Simulation summary

The (103) surface of LiUN2 [I41/amd] (ending in U over N) was studied in r²SCAN, where its displacement of surface uranium atoms away from the middle of the slab equals -0.18 Å. Within r²SCAN+U, the (20-1) surface of Co3AsO8 [C2/m] (ending in half a plane of Co over 4 O) is found to have a displacement of surface cobalt atoms away from the middle of the slab of -0.13 Å. Within r²SCAN, the (10-10) surface of Sm2Zn6Ge3 [P-62m] (ending in Ge over Sm) is found to have a displacement of surface germanium atoms away from the middle of the slab of 0.05 Å. Within r²SCAN, the (311) surface of C15 TaV2 [Fd-3m] (ending in half a plane of V over Ta) is found to have a displacement of surface vanadium atoms away from the middle of the slab of -0.18 Å. The (10-14) surface plane of rhombohedral ScCrN2 [R-3m] (top layer ScCrN2, then ScCrN2) was studied in r²SCAN, where its displacement of surface nitrogen atoms away from the middle of the slab equals -0.02 Å, its displacement of surface scandium atoms away from the middle of the slab equals 0.01 Å and its displacement of surface chromium atoms away from the middle of the slab equals -0.14 Å. The (001) surface of SrHo2S4 [Pnma] (ending in S over S and Sr) was studied in r²SCAN, where its displacement of surface sulfur atoms away from the middle of the slab equals -0.06 Å. The (111) surface plane of monoclinic Ir2Al9 [P2_1/c] (top layer Al, then Al and 2 Al) was studied in r²SCAN, where its displacement of surface aluminum atoms away from the middle of the slab equals -0.07 Å. Within r²SCAN, the (10-10) surface plane of hexagonal TbAuGe [P6_3mc] (top layer AuGe, then 2 Tb) is found to have a displacement of surface gold atoms away from the middle of the slab of -0.16 Å and a displacement of surface germanium atoms away from the middle of the slab of 0.01 Å.